First-principles data

Q: What does transition-state theory on r2SCAN+rVV10 (no better than guessing on published processes) give for the initial uptake of tetrakis(dimethylamido)hafnium after the inhibitor butylphosphonic acid (100 Pa; a full layer wherever it stays) on pristine TiN(100) against an amorphous HfO2 surface carrying 6.7 OH groups per nm² (gas-phase precursor at a pressure of 10 Pa) (remark: this method missed its lab check on sticking probabilities; first steps on ideal surfaces, not a film's selectivity; one patch of a glass that a learned potential made; this approach missed its lab check on selectivity; uptake on HfO2 is rough; uptake on TiN(100) may be too low)?
A: The log10 of the uptake rate on TiN(100) over that on HfO2 (150 °C) is -74.0, the log10 of the uptake rate on TiN(100) over that on HfO2 (250 °C) is -59.8 and the log10 of the uptake rate on TiN(100) over that on HfO2 (350 °C) is -50.1.